Relaxed structures from a DFT study of H on N's site at the threading mixed (a+c) dislocation in AlN (P63mc)

They can include metastable forms and reference structures, such as a clean host or a free molecule. Learned potentials proposed many of the starting structures, and made any amorphous part.

The defect in the dipole's cell (Al336HN335, charge -2), relaxed in r2SCAN:
672
Lattice="18.421 -18.8895 1.8583 18.7425 18.8895 -2.6399 0 0 9.9566" pbc="T T T"
N 21.325 8.98 -1.512
N 22.916 11.65 -1.518
Al 27.486 7.235 -1.391
N 16.738 11.742 -1.428
N 19.86 11.694 -1.388
Al 25.945 9.849 -1.251
Al 13.496 9.977 -1.182
N 18.583 14.416 -1.161
N 21.617 14.372 -1.234
Al 24.443 7.197 -1.073
N 15.547 14.487 -1.138
Al 26.076 4.56 -1.05
Al 15.108 7.228 -1.008
Al 22.887 9.866 -0.98
Al 24.478 12.517 -0.992
Al 23.04 4.515 -0.855
Al 18.262 7.222 -0.882
Al 21.374 7.2 -0.906
Al 16.664 9.93 -0.924
Al 19.799 9.895 -0.869
N 20.436 17.103 -0.914
N 17.368 17.166 -0.861
Al 16.829 4.531 -0.807
Al 19.957 4.524 -0.78
Al 21.43 12.568 -0.784
Al 15.189 12.679 -0.85
Al 31.375 1.195 -0.68
Al 24.837 1.842 -0.716
Al 18.331 12.606 -0.739
Al 34.497 1.022 -0.6
Al 18.669 1.831 -0.596
Al 21.756 1.822 -0.632
Al 17.1 15.343 -0.456
Al 20.141 15.289 -0.508
N 31.924 4.723 -0.242
Al 18.943 18.018 -0.203
Al 9.444 0.462 -0.066
Al 33.415 3.701 -0.069
N 7.093 4.411 -0.015
Al 6.561 0.782 0.072
Al 3.504 0.87 0.094
Al 13.177 -3.676 0.243
N 8.825 7.086 0.277
Al 5.429 3.537 0.399
N 28.981 4.649 0.354
N 10.386 9.884 0.395
Al 30.313 -6.21 0.458
N 10.374 4.272 0.472
N 27.445 7.246 0.491
Al 8.621 3.438 0.602
N 11.963 7.119 0.631
N 25.906 9.877 0.635
Al 11.77 -6.376 0.724
N 8.735 -4.671 0.655
Al 30.571 3.881 0.721
Al 7.187 6.205 0.688
N 13.526 9.946 0.738
N 7.185 -7.282 0.814
N 26.062 4.546 0.832
N 24.423 7.204 0.814
Al 29.026 6.392 0.922
N 15.127 7.205 0.906
N 22.863 9.884 0.912
N 24.428 12.559 0.896
Al 10.258 -9.026 0.994
H 31.127 -4.117 1.034
Al 10.285 -3.879 1.023
N 13.674 4.422 0.954
N 23.045 4.505 1.038
Al 10.361 6.132 1.024
N 18.273 7.215 1.022
N 21.372 7.2 0.99
N 16.674 9.931 0.985
N 19.792 9.905 1.031
N 32.748 -1.512 1.066
N 27.931 1.933 1.056
N 16.849 4.507 1.101
N 19.971 4.511 1.121
Al 27.479 8.997 1.062
N 21.395 12.597 1.113
N 15.17 12.676 1.053
Al 8.754 -6.421 1.225
N 5.854 -4.582 1.196
N 31.409 1.36 1.222
N 24.855 1.818 1.183
Al 11.933 8.986 1.16
N 18.309 12.625 1.165
N 29.58 -0.601 1.301
N 34.52 1.063 1.308
N 12.497 1.623 1.326
N 15.597 1.775 1.304
N 18.687 1.811 1.306
N 21.773 1.806 1.268
Al 25.994 6.329 1.316
Al 13.519 11.789 1.344
Al 32.56 -3.333 1.37
N 26.641 -0.851 1.409
Al 27.647 3.723 1.386
Al 13.554 6.275 1.405
Al 24.42 8.974 1.388
N 20.073 15.327 1.389
N 16.997 15.373 1.439
N 7.811 -1.97 1.517
N 20.496 -0.899 1.498
N 23.57 -0.899 1.453
Al 12.155 3.454 1.533
Al 22.936 6.3 1.545
Al 15.074 9.041 1.459
N 4.757 -1.836 1.639
N 11.318 -1.325 1.638
N 14.342 -0.984 1.633
N 17.42 -0.907 1.553
Al 24.623 3.623 1.621
Al 16.712 6.329 1.594
Al 19.841 6.317 1.634
Al 18.226 9.021 1.598
Al 21.342 8.988 1.571
Al 22.927 11.647 1.571
Al 16.702 11.738 1.645
N 22.323 -14.391 1.722
N 19.213 -14.335 1.747
N 19.215 -3.605 1.729
N 22.296 -3.614 1.679
N 25.407 -3.597 1.688
N 28.611 -3.534 1.709
Al 34.333 -0.756 1.734
Al 15.315 3.597 1.708
Al 21.549 3.613 1.735
Al 19.844 11.688 1.691
N 18.891 18.06 1.695
N 20.916 -6.316 1.845
N 24.032 -6.331 1.849
Al 7.407 -3.752 1.755
Al 31.34 -0.535 1.8
N 9.417 0.493 1.797
Al 26.467 0.977 1.813
Al 29.545 1.295 1.848
Al 18.445 3.625 1.763
N 33.4 3.776 1.802
N 16.16 -14.266 1.91
N 20.926 -11.689 1.872
N 24.069 -11.745 1.916
N 22.532 -9.027 1.908
N 16.16 -3.624 1.857
Al 20.269 0.914 1.947
Al 23.361 0.916 1.892
Al 18.503 14.399 1.917
Al 21.581 14.356 1.852
Al 15.328 14.492 1.879
Al 18.844 -17.968 1.993
N 17.835 -11.642 1.985
N 19.421 -8.991 1.951
N 25.672 -9.047 2.008
N 17.831 -6.3 1.952
N 27.183 -6.301 1.975
Al 4.433 -3.645 2.02
Al 28.277 -1.705 2.04
N 6.57 0.82 1.962
Al 14.121 0.847 2.005
N 3.526 0.899 1.994
Al 17.186 0.909 1.977
N 16.344 -8.969 2.137
N 13.15 -3.751 2.108
Al 22.075 -1.798 2.133
Al 25.166 -1.772 2.102
Al 33.026 1.998 2.051
Al 20.73 -15.297 2.236
N 14.775 -6.334 2.19
Al 18.998 -1.794 2.184
Al 11.175 0.532 2.18
Al 17.311 17.14 2.223
Al 20.39 17.08 2.162
Al 17.666 -15.25 2.325
N 14.781 -11.587 2.266
N 30.39 -6.242 2.336
Al 20.783 -4.505 2.341
Al 23.888 -4.503 2.324
Al 15.935 -1.815 2.275
Al 9.491 -1.475 2.344
Al 6.361 -1.015 2.303
N 5.454 3.57 2.306
Al 22.466 -12.621 2.424
Al 17.724 -4.5 2.441
Al 27.062 -4.439 2.368
Al 12.895 -1.963 2.401
Al 3.271 -0.922 2.378
Al 19.369 -12.582 2.463
Al 20.971 -9.906 2.501
Al 24.089 -9.937 2.527
N 13.269 -8.968 2.465
Al 19.391 -7.199 2.51
Al 22.485 -7.216 2.455
Al 25.621 -7.206 2.527
N 8.639 3.442 2.494
N 30.44 3.701 2.494
Al 17.894 -9.88 2.623
N 11.719 -6.341 2.602
N 7.212 6.216 2.597
Al 16.314 -12.537 2.661
N 11.729 -11.595 2.691
Al 27.231 -9.956 2.708
Al 16.34 -7.198 2.695
Al 14.714 -4.548 2.656
Al 8.196 1.602 2.659
Al 5.116 1.743 2.677
Al 2.033 1.802 2.695
Al 28.774 -7.141 2.782
Al 30.436 -4.342 2.828
N 10.156 -3.658 2.792
Al 31.966 4.603 2.841
N 28.972 6.337 2.802
Al 14.844 -9.848 2.896
N 10.208 -8.997 2.876
N 10.416 6.126 2.948
N 27.433 8.966 2.945
Al 13.298 -7.21 3.024
Al 7.094 4.374 3.049
Al 13.311 -12.463 3.075
N 8.698 -6.363 3.104
Al 11.711 -4.557 3.119
N 11.97 8.962 3.079
N 32.305 -3.382 3.208
N 25.939 6.298 3.201
Al 11.791 -9.86 3.286
N 27.546 3.651 3.253
N 13.584 6.254 3.316
Al 8.794 7.08 3.34
N 24.383 8.958 3.276
N 13.536 11.811 3.256
N 12.139 3.459 3.426
N 22.895 6.279 3.439
N 15.093 9.039 3.372
Al 10.27 -7.255 3.47
N 24.555 3.588 3.513
Al 29.14 4.568 3.492
N 16.709 6.315 3.5
N 19.818 6.301 3.535
N 18.228 9.02 3.501
N 21.324 8.982 3.467
Al 10.349 9.887 3.466
N 22.913 11.652 3.46
N 7.304 -3.664 3.62
N 34.26 -0.754 3.615
N 15.295 3.574 3.615
N 21.499 3.585 3.634
Al 10.413 4.304 3.556
Al 27.504 7.21 3.587
N 19.853 11.7 3.59
N 16.727 11.756 3.553
N 31.33 -0.547 3.669
N 26.393 0.938 3.715
N 29.47 1.22 3.711
N 18.411 3.6 3.668
Al 11.946 7.142 3.693
Al 25.951 9.84 3.728
N 21.6 14.376 3.744
Al 8.852 -4.63 3.775
N 20.219 0.881 3.847
N 23.299 0.882 3.792
Al 13.487 9.982 3.81
N 18.535 14.427 3.813
N 15.388 14.53 3.796
N 18.869 -17.939 3.897
Al 7.232 -7.267 3.913
N 4.36 -3.597 3.911
N 28.206 -1.728 3.945
N 14.094 0.809 3.9
N 17.148 0.875 3.876
N 33.017 2.04 3.918
Al 26.09 4.556 3.928
Al 24.449 7.195 3.905
N 22.021 -1.83 4.033
N 25.105 -1.807 4.001
Al 13.65 4.47 4.016
Al 15.107 7.228 3.972
Al 22.889 9.865 3.998
Al 24.479 12.515 3.986
N 20.75 -15.27 4.139
N 18.948 -1.829 4.082
Al 32.646 -1.691 4.137
N 11.156 0.56 4.055
Al 23.043 4.515 4.123
Al 18.261 7.225 4.096
Al 21.375 7.201 4.072
Al 16.659 9.937 4.053
Al 19.797 9.898 4.108
Al 15.162 12.693 4.114
N 20.417 17.108 4.062
N 17.33 17.187 4.124
N 17.677 -15.218 4.22
N 20.733 -4.533 4.238
N 23.82 -4.536 4.224
N 15.89 -1.856 4.171
N 9.432 -1.37 4.244
N 6.304 -0.96 4.205
Al 27.884 1.981 4.173
Al 16.829 4.531 4.172
Al 19.957 4.525 4.198
Al 18.323 12.612 4.243
Al 21.427 12.57 4.194
N 22.476 -12.601 4.326
Al 5.859 -4.602 4.296
N 17.672 -4.531 4.333
N 26.916 -4.49 4.265
N 12.874 -2.019 4.279
N 3.215 -0.875 4.277
Al 31.341 1.271 4.273
Al 21.754 1.822 4.346
Al 24.832 1.84 4.261
N 19.368 -12.562 4.358
N 20.96 -9.902 4.4
N 24.09 -9.94 4.433
N 19.357 -7.212 4.405
N 22.459 -7.232 4.357
N 25.6 -7.236 4.436
Al 29.584 -0.578 4.375
Al 34.464 0.989 4.387
Al 12.499 1.692 4.396
Al 15.582 1.807 4.379
Al 18.668 1.83 4.382
N 16.3 -12.512 4.547
N 17.869 -9.873 4.515
N 14.646 -4.585 4.539
Al 23.553 -0.878 4.532
Al 26.625 -0.824 4.473
N 8.146 1.666 4.55
Al 20.119 15.293 4.466
Al 17.033 15.357 4.502
Al 17.373 -17.025 4.622
N 27.245 -9.986 4.623
N 16.291 -7.214 4.583
N 29.936 -4.51 4.563
Al 7.753 -2.043 4.617
Al 17.405 -0.883 4.631
Al 20.478 -0.882 4.576
N 1.99 1.844 4.595
N 5.076 1.79 4.576
N 28.752 -7.224 4.682
Al 4.716 -1.866 4.718
Al 11.287 -1.206 4.734
Al 14.329 -0.942 4.709
N 31.861 4.677 4.702
Al 19.243 -14.372 4.832
Al 22.34 -14.42 4.797
N 14.801 -9.858 4.781
Al 19.201 -3.59 4.809
Al 22.269 -3.599 4.754
Al 25.353 -3.578 4.751
Al 28.45 -3.518 4.815
Al 18.921 18.021 4.779
N 13.26 -12.492 4.946
N 13.238 -7.239 4.907
Al 20.908 -6.305 4.923
Al 24.012 -6.313 4.922
Al 16.159 -3.601 4.944
Al 9.443 0.462 4.913
Al 33.391 3.703 4.908
Al 16.208 -14.314 5.004
Al 24.063 -11.754 4.986
Al 20.938 -11.703 4.951
Al 19.43 -8.992 5.033
Al 22.527 -9.023 4.982
Al 17.836 -6.292 5.036
Al 27.145 -6.258 5.035
N 11.624 -4.638 4.986
N 7.092 4.411 4.964
Al 17.864 -11.662 5.071
Al 25.653 -9.039 5.073
Al 6.558 0.782 5.051
Al 3.499 0.87 5.074
N 11.743 -9.886 5.167
Al 16.366 -8.977 5.228
Al 13.176 -3.678 5.221
N 10.211 -7.288 5.349
Al 14.794 -6.321 5.285
N 8.826 7.089 5.258
Al 14.826 -11.63 5.368
Al 30.267 -6.138 5.357
Al 5.427 3.537 5.377
N 29.051 4.561 5.354
N 10.383 9.9 5.382
N 10.375 4.274 5.452
N 27.46 7.22 5.462
Al 13.31 -8.993 5.56
N 8.732 -4.675 5.634
Al 8.62 3.44 5.581
N 11.964 7.129 5.611
N 25.914 9.867 5.611
Al 11.77 -6.38 5.703
Al 7.187 6.206 5.667
N 13.515 9.988 5.727
Al 11.793 -11.641 5.798
N 7.186 -7.287 5.793
Al 30.626 3.68 5.834
N 26.078 4.534 5.81
N 24.431 7.197 5.793
N 13.673 4.426 5.933
Al 29.043 6.333 5.883
N 15.123 7.215 5.885
N 22.868 9.88 5.89
N 24.434 12.553 5.873
Al 10.263 -9.035 5.975
Al 10.284 -3.884 6.001
N 32.702 -1.589 6.028
N 31.223 1.826 6.042
N 23.048 4.505 6.015
Al 10.363 6.137 6.003
N 18.273 7.215 5.999
N 21.374 7.198 5.968
Al 27.487 8.976 6.035
N 16.676 9.934 5.959
N 19.795 9.901 6.008
N 15.198 12.712 6.025
N 27.933 1.896 6.064
N 16.848 4.51 6.08
N 19.971 4.512 6.098
Al 11.933 9.003 6.137
N 18.325 12.62 6.147
N 21.403 12.593 6.091
Al 8.755 -6.425 6.203
N 5.848 -4.582 6.175
N 21.768 1.807 6.246
N 24.844 1.821 6.159
N 29.567 -0.615 6.264
N 34.443 1.082 6.289
N 12.496 1.624 6.304
N 15.595 1.776 6.283
N 18.685 1.812 6.284
Al 26.005 6.319 6.293
Al 13.499 11.88 6.288
N 23.552 -0.895 6.431
N 26.593 -0.834 6.369
Al 27.666 3.695 6.361
Al 13.553 6.28 6.383
Al 24.425 8.969 6.365
Al 15.068 9.059 6.431
N 20.115 15.329 6.361
N 17.112 15.38 6.394
N 17.329 -16.991 6.519
N 7.808 -1.971 6.495
N 17.416 -0.907 6.531
N 20.488 -0.898 6.476
Al 12.154 3.456 6.51
Al 22.939 6.299 6.522
Al 21.345 8.985 6.548
Al 22.933 11.641 6.548
Al 32.452 -3.382 6.62
N 4.749 -1.835 6.617
N 11.318 -1.324 6.616
N 14.34 -0.984 6.611
Al 24.627 3.624 6.598
Al 16.709 6.334 6.571
Al 19.842 6.317 6.612
Al 18.227 9.021 6.575
Al 16.707 11.736 6.616
N 22.32 -14.393 6.701
N 19.205 -14.34 6.727
Al 7.405 -3.753 6.732
N 19.207 -3.605 6.707
N 22.273 -3.614 6.656
N 25.34 -3.597 6.659
N 28.344 -3.466 6.689
Al 34.254 -0.751 6.696
Al 15.315 3.599 6.686
Al 18.444 3.626 6.741
Al 21.549 3.614 6.713
Al 19.854 11.68 6.669
N 18.919 18.067 6.675
N 20.91 -6.318 6.824
N 24.019 -6.332 6.83
N 16.157 -3.625 6.836
N 9.415 0.492 6.776
Al 26.448 0.982 6.794
Al 29.591 1.214 6.812
N 33.377 3.818 6.792
Al 21.606 14.352 6.829
N 16.15 -14.27 6.888
N 20.923 -11.691 6.85
N 24.067 -11.747 6.895
N 19.417 -8.993 6.93
N 22.528 -9.03 6.886
N 17.828 -6.302 6.931
N 6.566 0.82 6.941
Al 20.265 0.915 6.925
Al 23.353 0.918 6.871
Al 18.569 14.394 6.891
Al 15.515 14.502 6.923
Al 18.834 -17.974 6.977
N 17.83 -11.645 6.962
N 25.669 -9.05 6.984
N 27.151 -6.287 6.952
Al 4.426 -3.646 6.997
Al 28.175 -1.652 7.028
Al 31.101 -1.312 6.953
Al 14.12 0.847 6.983
N 3.516 0.899 6.972
Al 17.184 0.91 6.955
Al 32.926 2.04 7.005
N 16.338 -8.975 7.116
N 13.149 -3.751 7.087
Al 22.063 -1.798 7.112
Al 25.136 -1.771 7.077
Al 20.409 17.079 7.139
Al 20.725 -15.299 7.215
N 14.769 -11.603 7.249
N 14.772 -6.337 7.169
Al 18.993 -1.794 7.163
Al 11.174 0.533 7.158
Al 17.346 17.143 7.182
Al 17.653 -15.259 7.303
N 30.326 -6.126 7.287
Al 20.771 -4.507 7.321
Al 23.85 -4.506 7.306
Al 15.933 -1.815 7.254
Al 9.49 -1.477 7.321
Al 6.358 -1.016 7.281
N 5.451 3.571 7.284
Al 19.364 -12.585 7.441
Al 22.464 -12.622 7.402
N 13.265 -8.974 7.443
Al 22.477 -7.22 7.434
Al 17.719 -4.502 7.419
Al 26.936 -4.443 7.369
Al 12.894 -1.963 7.379
Al 3.262 -0.922 7.356
Al 20.968 -9.908 7.479
Al 24.087 -9.939 7.504
Al 19.387 -7.202 7.488
Al 25.608 -7.213 7.5
Al 30.022 -4.145 7.463
N 8.637 3.443 7.472
Al 16.31 -12.542 7.641
Al 17.891 -9.882 7.601
N 11.718 -6.343 7.581
Al 14.712 -4.549 7.634
Al 8.194 1.602 7.637
N 30.431 3.837 7.623
N 7.213 6.219 7.576
N 11.727 -11.605 7.672
Al 27.23 -9.951 7.686
Al 16.337 -7.202 7.673
Al 28.767 -7.11 7.726
Al 5.111 1.743 7.655
Al 2.021 1.802 7.673
N 10.158 -3.659 7.768
Al 31.97 4.681 7.849
N 28.943 6.39 7.763
Al 14.837 -9.858 7.873
N 10.21 -9.003 7.854
N 10.417 6.13 7.925
N 27.425 8.982 7.92
Al 13.291 -12.511 8.04
Al 13.296 -7.214 8.002
Al 7.093 4.376 8.026
N 8.701 -6.366 8.081
Al 11.712 -4.558 8.097
N 11.973 8.971 8.055
N 27.529 3.658 8.228
N 25.934 6.303 8.182
N 13.555 11.832 8.21
Al 11.79 -9.872 8.267
N 13.584 6.256 8.294
Al 8.796 7.085 8.318
N 15.098 9.04 8.344
N 24.381 8.96 8.255
Al 10.271 -7.261 8.448
N 32.645 -3.243 8.44
N 12.139 3.461 8.403
N 22.893 6.279 8.417
Al 10.357 9.897 8.442
N 24.549 3.588 8.491
Al 10.413 4.306 8.533
Al 29.069 4.651 8.456
N 16.709 6.315 8.477
N 19.818 6.3 8.512
N 18.231 9.016 8.479
N 7.31 -3.666 8.596
N 34.329 -0.686 8.584
N 15.295 3.575 8.593
N 18.41 3.599 8.646
N 21.497 3.585 8.612
N 31.317 -0.613 8.657
N 26.402 0.942 8.696
N 29.521 1.231 8.71
Al 11.946 7.144 8.67
Al 8.857 -4.632 8.752
N 20.22 0.882 8.826
N 23.303 0.882 8.772
N 18.844 -17.935 8.878
Al 7.238 -7.275 8.889
N 4.376 -3.599 8.886
N 28.191 -1.689 8.926
N 14.094 0.811 8.878
N 17.148 0.876 8.854
N 32.995 2.04 8.901
N 22.023 -1.83 9.013
N 25.109 -1.804 8.982
N 11.157 0.561 9.033
Al 13.65 4.471 8.993
N 20.745 -15.27 9.117
N 15.891 -1.854 9.149
N 18.95 -1.828 9.061
Al 27.902 1.995 9.121
N 17.664 -15.216 9.195
N 20.738 -4.531 9.219
N 23.833 -4.532 9.21
Al 32.78 -1.586 9.151
N 9.435 -1.371 9.221
N 6.31 -0.96 9.182
N 19.367 -12.562 9.336
N 22.476 -12.601 9.304
N 22.463 -7.231 9.336
Al 5.87 -4.606 9.273
N 17.674 -4.529 9.311
N 26.942 -4.488 9.277
N 12.876 -2.018 9.257
N 3.228 -0.874 9.254
N 20.961 -9.901 9.378
N 24.092 -9.939 9.411
N 19.359 -7.21 9.383
N 25.61 -7.236 9.413
Al 29.564 -0.574 9.395
Al 12.499 1.693 9.374
Al 15.582 1.808 9.358
N 16.303 -12.502 9.527
N 17.872 -9.87 9.493
N 14.648 -4.582 9.517
Al 23.555 -0.879 9.512
Al 26.62 -0.816 9.474
N 8.147 1.666 9.528
Al 17.336 -17.023 9.592
N 27.251 -9.972 9.601
N 16.294 -7.208 9.56
Al 7.758 -2.045 9.594
Al 17.407 -0.883 9.61
Al 20.48 -0.882 9.555
N 1.998 1.847 9.572
N 5.08 1.79 9.554
N 28.791 -7.172 9.652
Al 22.276 -3.597 9.735
Al 25.371 -3.571 9.747
Al 28.564 -3.541 9.727
Al 4.726 -1.868 9.695
Al 11.289 -1.205 9.711
Al 14.33 -0.941 9.687
Al 19.237 -14.372 9.808
Al 22.337 -14.42 9.774
N 14.805 -9.841 9.757
Al 19.204 -3.588 9.788
N 13.263 -12.448 9.918
Al 20.938 -11.703 9.929
N 13.239 -7.233 9.885
Al 20.911 -6.304 9.902
Al 24.017 -6.312 9.901
Al 16.161 -3.599 9.922
Al 16.203 -14.304 9.981
Al 24.063 -11.754 9.965
Al 17.868 -11.658 10.05
Al 19.432 -8.99 10.011
Al 22.528 -9.023 9.961
Al 17.839 -6.289 10.014
Al 27.145 -6.259 10.025
N 11.624 -4.634 9.964
N 11.741 -9.868 10.147
Al 25.653 -9.038 10.055
Al 16.37 -8.969 10.205
Al 14.832 -11.609 10.337
N 10.21 -7.281 10.327
Al 14.796 -6.318 10.263
Al 13.311 -8.985 10.537
Al 11.782 -11.624 10.764
N 17.345 -16.97 11.49
